We ran r2SCAN meta-GGA on NiAl2 in I4/mmm (+0.5% biaxial strain in the (001) plane) and found that its computed E<sub>g</sub> is 0.00 eV.
We ran r²SCAN+D3(BJ)-ATM on Ti2NbTa2Si5 in R3m and found that its computed E<sub>g</sub> is 0.00 eV.